Calculated properties

## IrLi [P-6m2]
PBEsol + Boltzmann transport with electron-phonon scattering results
remark: the same calculation in r2SCAN missed its lab check on Hall coefficients for a constant mean free path; so anisotropic that a polycrystal's value can lie far from the mean; numerically unsure, as it hardly conducts in one direction
ordinary RH (B ∥ a, B → 0, 295 K): 0.418 ×10⁻¹⁰ m³/C
low-field ordinary Hall coeff. (295 K, B ∥ c, n-type negative): 2.07 ×10⁻¹⁰ m³/C
directionally averaged low-field Hall coefficient R0 at T = 295 K: 0.969 ×10⁻¹⁰ m³/C

## Ni2BaSi2 [Cmcm], r2SCAN structure, axes b < a < c
r²SCAN + Boltzmann transport with a constant relaxation time results
remark: this method missed its lab check on Hall coefficients for a constant mean free path; the mean Hall coefficient's sign depends on the scattering that is assumed
ordinary RH (B ∥ a, B → 0, 295 K): 0.577 ×10⁻¹⁰ m³/C
ordinary RH (B ∥ b, B → 0, 295 K): 6.74 ×10⁻¹⁰ m³/C
low-field ordinary Hall coeff. (295 K, B ∥ c, n-type negative): -4.34 ×10⁻¹⁰ m³/C
directionally averaged low-field Hall coefficient R0 at T = 295 K: 0.990 ×10⁻¹⁰ m³/C

## Ni3P [I-4], r2SCAN structure
HSE06 + Boltzmann transport with a constant relaxation time results
remark: the same calculation in r2SCAN missed its lab check on Hall coefficients for a constant mean free path; so anisotropic that a polycrystal's value can lie far from the mean
ordinary RH (B ∥ a, B → 0, 295 K): 0.386 ×10⁻¹⁰ m³/C
low-field ordinary Hall coeff. (295 K, B ∥ c, n-type negative): 1.40 ×10⁻¹⁰ m³/C
directionally averaged low-field Hall coefficient R0 at T = 295 K: 0.723 ×10⁻¹⁰ m³/C

## NaAlSi [P4/nmm], r2SCAN structure
LAK + Boltzmann transport with a constant mean free path results
remark: the same calculation in r2SCAN missed its lab check; a component's sign depends on the scattering that is assumed; so anisotropic that a polycrystal's value can lie far from the mean
ordinary RH (B ∥ a, B → 0, 295 K): 339 ×10⁻¹⁰ m³/C
low-field ordinary Hall coeff. (295 K, B ∥ c, n-type negative): -12.6 ×10⁻¹⁰ m³/C
directionally averaged low-field Hall coefficient R0 at T = 295 K: 222 ×10⁻¹⁰ m³/C

## Ag2Sc [I4/mmm]
r²SCAN + Boltzmann transport with electron-phonon scattering results
remark: this method missed its lab check on Hall coefficients for a constant mean free path
ordinary RH (B ∥ a, B → 0, 295 K): -2.54 ×10⁻¹⁰ m³/C
low-field ordinary Hall coeff. (295 K, B ∥ c, n-type negative): 1.75 ×10⁻¹⁰ m³/C
directionally averaged low-field Hall coefficient R0 at T = 295 K: -1.11 ×10⁻¹⁰ m³/C
μ_Hall (295 K, e-ph scattering only, from direction-averaged quantities): 12 cm² V⁻¹ s⁻¹

## YWC2 [Pnma], r2SCAN structure, axes b < a < c
r²SCAN + Boltzmann transport with a constant relaxation time results
remark: this method missed its lab check on Hall coefficients for a constant mean free path; the mean Hall coefficient's sign depends on the scattering that is assumed; so anisotropic that a polycrystal's value can lie far from the mean
ordinary RH (B ∥ a, B → 0, 295 K): 2.38 ×10⁻¹⁰ m³/C
ordinary RH (B ∥ b, B → 0, 295 K): -8.60 ×10⁻¹⁰ m³/C
low-field ordinary Hall coeff. (295 K, B ∥ c, n-type negative): 7.10 ×10⁻¹⁰ m³/C
directionally averaged low-field Hall coefficient R0 at T = 295 K: 0.295 ×10⁻¹⁰ m³/C

## Ta2Si [I4/mcm], r2SCAN structure
LAK + Boltzmann transport with a constant mean free path results
remark: the same calculation in r2SCAN missed its lab check
ordinary RH (B ∥ a, B → 0, 295 K): 0.413 ×10⁻¹⁰ m³/C
low-field ordinary Hall coeff. (295 K, B ∥ c, n-type negative): -3.21 ×10⁻¹⁰ m³/C
directionally averaged low-field Hall coefficient R0 at T = 295 K: -0.797 ×10⁻¹⁰ m³/C

## RhScSi [Pnma], r2SCAN structure, axes b < a < c
r²SCAN + Boltzmann transport with a constant relaxation time results
remark: this method missed its lab check on Hall coefficients for a constant mean free path; the mean Hall coefficient's sign depends on the scattering that is assumed
ordinary RH (B ∥ a, B → 0, 295 K): 2.25 ×10⁻¹⁰ m³/C
ordinary RH (B ∥ b, B → 0, 295 K): 1.63 ×10⁻¹⁰ m³/C
low-field ordinary Hall coeff. (295 K, B ∥ c, n-type negative): -3.25 ×10⁻¹⁰ m³/C
directionally averaged low-field Hall coefficient R0 at T = 295 K: 0.213 ×10⁻¹⁰ m³/C

## HgSr [Pm-3m], r2SCAN structure
PBEsol + Boltzmann transport with a constant mean free path results
remark: the same calculation in r2SCAN missed its lab check
ordinary Hall effect (OHE) coefficient at 295 K (weak field, negative for electrons): 0.573 ×10⁻¹⁰ m³/C

## AgCa2Si3 [Fmmm], r2SCAN structure, axes a < b < c
r²SCAN with spin–orbit coupling + Boltzmann transport with a constant relaxation time results
remark: the same calculation in r2SCAN missed its lab check on Hall coefficients for a constant mean free path; the mean Hall coefficient's sign depends on the scattering that is assumed; so anisotropic that a polycrystal's value can lie far from the mean
ordinary RH (B ∥ a, B → 0, 295 K): 1.42 ×10⁻¹⁰ m³/C
ordinary RH (B ∥ b, B → 0, 295 K): -14.2 ×10⁻¹⁰ m³/C
low-field ordinary Hall coeff. (295 K, B ∥ c, n-type negative): 17.4 ×10⁻¹⁰ m³/C
directionally averaged low-field Hall coefficient R0 at T = 295 K: 1.51 ×10⁻¹⁰ m³/C

## Nb2CAs MAX phase [P6_3/mmc], r2SCAN structure
PBEsol + Boltzmann transport with a constant mean free path results
remark: the same calculation in r2SCAN missed its lab check
ordinary RH (B ∥ a, B → 0, 295 K): -0.409 ×10⁻¹⁰ m³/C
low-field ordinary Hall coeff. (295 K, B ∥ c, n-type negative): -2.10 ×10⁻¹⁰ m³/C
directionally averaged low-field Hall coefficient R0 at T = 295 K: -0.973 ×10⁻¹⁰ m³/C

## Pd3SrO4 [Pm-3n], r2SCAN structure
r²SCAN + Boltzmann transport with a constant relaxation time results
remark: this method missed its lab check on Hall coefficients for a constant mean free path; it has a gap, or nearly one, in some functional, so may be no metal
ordinary Hall effect (OHE) coefficient at 295 K (weak field, negative for electrons): 28.0 ×10⁻¹⁰ m³/C

## Pd5Al3 [Pbam], r2SCAN structure, axes c < a < b
r²SCAN + Boltzmann transport with a constant mean free path results
remark: this method missed its lab check; a component's sign depends on the scattering that is assumed
ordinary RH (B ∥ a, B → 0, 295 K): -2.24 ×10⁻¹⁰ m³/C
ordinary RH (B ∥ b, B → 0, 295 K): -5.90 ×10⁻¹⁰ m³/C
low-field ordinary Hall coeff. (295 K, B ∥ c, n-type negative): -4.31 ×10⁻¹⁰ m³/C
directionally averaged low-field Hall coefficient R0 at T = 295 K: -4.15 ×10⁻¹⁰ m³/C

## Be2Re [P6_3/mmc], r2SCAN structure
r²SCAN + Boltzmann transport with a constant relaxation time results
remark: this method missed its lab check on Hall coefficients for a constant mean free path
ordinary RH (B ∥ a, B → 0, 295 K): 0.130 ×10⁻¹⁰ m³/C
low-field ordinary Hall coeff. (295 K, B ∥ c, n-type negative): -2.27 ×10⁻¹⁰ m³/C
directionally averaged low-field Hall coefficient R0 at T = 295 K: -0.671 ×10⁻¹⁰ m³/C

## In3Mg [Pm-3m], r2SCAN structure
PBEsol + Boltzmann transport with a constant mean free path results
remark: the same calculation in r2SCAN missed its lab check; the mean Hall coefficient's sign depends on the scattering that is assumed
ordinary Hall effect (OHE) coefficient at 295 K (weak field, negative for electrons): 0.307 ×10⁻¹⁰ m³/C

## C15 Laves phase Pd2Ba [Fd-3m], r2SCAN structure
r²SCAN + Boltzmann transport with a constant relaxation time results
remark: this method missed its lab check on Hall coefficients for a constant mean free path; the mean Hall coefficient's sign depends on the scattering that is assumed
ordinary Hall effect (OHE) coefficient at 295 K (weak field, negative for electrons): 15.7 ×10⁻¹⁰ m³/C

## Au2SrSi2 [I4/mmm], r2SCAN structure
r²SCAN + Boltzmann transport with a constant mean free path results
remark: this method missed its lab check; the bands' parts of the mean Hall coefficient nearly cancel, so unequal scattering could change even its sign
ordinary RH (B ∥ a, B → 0, 295 K): 0.388 ×10⁻¹⁰ m³/C
low-field ordinary Hall coeff. (295 K, B ∥ c, n-type negative): -1.26 ×10⁻¹⁰ m³/C
directionally averaged low-field Hall coefficient R0 at T = 295 K: -0.162 ×10⁻¹⁰ m³/C

## AlPd2Y [P6_3/mmc], r2SCAN structure
PBEsol + Boltzmann transport with a constant mean free path results
remark: the same calculation in r2SCAN missed its lab check; the mean Hall coefficient's sign depends on the scattering that is assumed
ordinary RH (B ∥ a, B → 0, 295 K): -0.990 ×10⁻¹⁰ m³/C
low-field ordinary Hall coeff. (295 K, B ∥ c, n-type negative): -0.266 ×10⁻¹⁰ m³/C
directionally averaged low-field Hall coefficient R0 at T = 295 K: -0.749 ×10⁻¹⁰ m³/C

## L12 Pt3Lu [Pm-3m], r2SCAN structure
r²SCAN + Boltzmann transport with a constant relaxation time results
remark: this method missed its lab check on Hall coefficients for a constant mean free path
ordinary Hall effect (OHE) coefficient at 295 K (weak field, negative for electrons): 2.41 ×10⁻¹⁰ m³/C

## HgMg3 [P6_3/mmc], r2SCAN structure
HSE06 + Boltzmann transport with a constant mean free path results
remark: the same calculation in r2SCAN missed its lab check; a component's sign depends on the scattering that is assumed
ordinary RH (B ∥ a, B → 0, 295 K): -7.65 ×10⁻¹⁰ m³/C
low-field ordinary Hall coeff. (295 K, B ∥ c, n-type negative): -0.497 ×10⁻¹⁰ m³/C
directionally averaged low-field Hall coefficient R0 at T = 295 K: -5.26 ×10⁻¹⁰ m³/C

## LaB2C2 [P4/mbm], r2SCAN structure
r²SCAN + Boltzmann transport with a constant mean free path results
remark: this method missed its lab check
ordinary RH (B ∥ a, B → 0, 295 K): -3.02 ×10⁻¹⁰ m³/C
low-field ordinary Hall coeff. (295 K, B ∥ c, n-type negative): -3.21 ×10⁻¹⁰ m³/C
directionally averaged low-field Hall coefficient R0 at T = 295 K: -3.08 ×10⁻¹⁰ m³/C

## YRh2Si2 [I4/mmm], r2SCAN structure
PBEsol + Boltzmann transport with a constant relaxation time results
remark: the same calculation in r2SCAN missed its lab check on Hall coefficients for a constant mean free path
ordinary RH (B ∥ a, B → 0, 295 K): 6.56 ×10⁻¹⁰ m³/C
low-field ordinary Hall coeff. (295 K, B ∥ c, n-type negative): 6.05 ×10⁻¹⁰ m³/C
directionally averaged low-field Hall coefficient R0 at T = 295 K: 6.39 ×10⁻¹⁰ m³/C

## Pd3Te2 [Cmcm], r2SCAN structure, axes a < c < b
HSE06 + Boltzmann transport with a constant relaxation time results
remark: the same calculation in r2SCAN missed its lab check on Hall coefficients for a constant mean free path; a component's sign depends on the scattering that is assumed; so anisotropic that a polycrystal's value can lie far from the mean
ordinary RH (B ∥ a, B → 0, 295 K): 1.34 ×10⁻¹⁰ m³/C
ordinary RH (B ∥ b, B → 0, 295 K): -0.402 ×10⁻¹⁰ m³/C
low-field ordinary Hall coeff. (295 K, B ∥ c, n-type negative): 1.11 ×10⁻¹⁰ m³/C
directionally averaged low-field Hall coefficient R0 at T = 295 K: 0.684 ×10⁻¹⁰ m³/C

## L10 TiGa [P4/mmm], r2SCAN structure
r²SCAN + Boltzmann transport with a constant relaxation time results
remark: this method missed its lab check on Hall coefficients for a constant mean free path
ordinary RH (B ∥ a, B → 0, 295 K): -0.824 ×10⁻¹⁰ m³/C
low-field ordinary Hall coeff. (295 K, B ∥ c, n-type negative): -0.851 ×10⁻¹⁰ m³/C
directionally averaged low-field Hall coefficient R0 at T = 295 K: -0.833 ×10⁻¹⁰ m³/C

## Y5Ge4 [Cmce], r2SCAN structure, axes b < c < a
LAK + Boltzmann transport with a constant relaxation time results
remark: the same calculation in r2SCAN missed its lab check on Hall coefficients for a constant mean free path; so anisotropic that a polycrystal's value can lie far from the mean
ordinary RH (B ∥ a, B → 0, 295 K): 15.2 ×10⁻¹⁰ m³/C
ordinary RH (B ∥ b, B → 0, 295 K): 1.23 ×10⁻¹⁰ m³/C
low-field ordinary Hall coeff. (295 K, B ∥ c, n-type negative): 6.88 ×10⁻¹⁰ m³/C
directionally averaged low-field Hall coefficient R0 at T = 295 K: 7.75 ×10⁻¹⁰ m³/C

## Al2SrSi2 [P-3m1], r2SCAN structure
r²SCAN + Boltzmann transport with a constant mean free path results
remark: this method missed its lab check; the mean Hall coefficient's sign depends on the scattering that is assumed; the bands' parts of the mean Hall coefficient nearly cancel, so unequal scattering could change even its sign; so anisotropic that a polycrystal's value can lie far from the mean
ordinary RH (B ∥ a, B → 0, 295 K): -37.3 ×10⁻¹⁰ m³/C
low-field ordinary Hall coeff. (295 K, B ∥ c, n-type negative): -28.4 ×10⁻¹⁰ m³/C
directionally averaged low-field Hall coefficient R0 at T = 295 K: -34.3 ×10⁻¹⁰ m³/C

## Ni2TaTeSe [Pnma], r2SCAN structure, axes b < a < c
PBEsol + Boltzmann transport with a constant mean free path results
remark: the same calculation in r2SCAN missed its lab check; without dispersion, so weakly bound layers or chains may lie too far apart; a component's sign depends on the scattering that is assumed; so anisotropic that a polycrystal's value can lie far from the mean; numerically unsure, as it hardly conducts in one direction
ordinary RH (B ∥ a, B → 0, 295 K): 4.67 ×10⁻¹⁰ m³/C
ordinary RH (B ∥ b, B → 0, 295 K): 0.746 ×10⁻¹⁰ m³/C
low-field ordinary Hall coeff. (295 K, B ∥ c, n-type negative): 5.42 ×10⁻¹⁰ m³/C
directionally averaged low-field Hall coefficient R0 at T = 295 K: 3.61 ×10⁻¹⁰ m³/C

## Au4Lu [I4/m], r2SCAN structure
r²SCAN with spin–orbit coupling + Boltzmann transport with a constant relaxation time results
remark: the same calculation in r2SCAN missed its lab check on Hall coefficients for a constant mean free path
ordinary RH (B ∥ a, B → 0, 295 K): 1.67 ×10⁻¹⁰ m³/C
low-field ordinary Hall coeff. (295 K, B ∥ c, n-type negative): -1.32 ×10⁻¹⁰ m³/C
directionally averaged low-field Hall coefficient R0 at T = 295 K: 0.675 ×10⁻¹⁰ m³/C

## SnPdLu [P-62m], r2SCAN structure
r²SCAN with spin–orbit coupling + Boltzmann transport with a constant relaxation time results
remark: the same calculation in r2SCAN missed its lab check on Hall coefficients for a constant mean free path; so anisotropic that a polycrystal's value can lie far from the mean
ordinary RH (B ∥ a, B → 0, 295 K): 0.997 ×10⁻¹⁰ m³/C
low-field ordinary Hall coeff. (295 K, B ∥ c, n-type negative): 31.4 ×10⁻¹⁰ m³/C
directionally averaged low-field Hall coefficient R0 at T = 295 K: 11.1 ×10⁻¹⁰ m³/C

## Ti6Ge5 [Ibam], r2SCAN structure, axes c < a < b
r²SCAN + Boltzmann transport with a constant mean free path results
remark: this method missed its lab check; the mean Hall coefficient's sign depends on the scattering that is assumed; the bands' parts of the mean Hall coefficient nearly cancel, so unequal scattering could change even its sign; so anisotropic that a polycrystal's value can lie far from the mean
ordinary RH (B ∥ a, B → 0, 295 K): 1.50 ×10⁻¹⁰ m³/C
ordinary RH (B ∥ b, B → 0, 295 K): 0.062 ×10⁻¹⁰ m³/C
low-field ordinary Hall coeff. (295 K, B ∥ c, n-type negative): -3.52 ×10⁻¹⁰ m³/C
directionally averaged low-field Hall coefficient R0 at T = 295 K: -0.653 ×10⁻¹⁰ m³/C

## RhMgLa [Pnma], r2SCAN structure, axes b < a < c
r²SCAN + Boltzmann transport with a constant mean free path results
remark: this method missed its lab check; so anisotropic that a polycrystal's value can lie far from the mean
ordinary RH (B ∥ a, B → 0, 295 K): -4.75 ×10⁻¹⁰ m³/C
ordinary RH (B ∥ b, B → 0, 295 K): -4.49 ×10⁻¹⁰ m³/C
low-field ordinary Hall coeff. (295 K, B ∥ c, n-type negative): 0.559 ×10⁻¹⁰ m³/C
directionally averaged low-field Hall coefficient R0 at T = 295 K: -2.90 ×10⁻¹⁰ m³/C

## PdLi2H2 [I4/mmm], r2SCAN structure
r²SCAN + Boltzmann transport with a constant relaxation time results
remark: this method missed its lab check on Hall coefficients for a constant mean free path; so anisotropic that a polycrystal's value can lie far from the mean
ordinary RH (B ∥ a, B → 0, 295 K): -4.33 ×10⁻¹⁰ m³/C
low-field ordinary Hall coeff. (295 K, B ∥ c, n-type negative): -5.98 ×10⁻¹⁰ m³/C
directionally averaged low-field Hall coefficient R0 at T = 295 K: -4.88 ×10⁻¹⁰ m³/C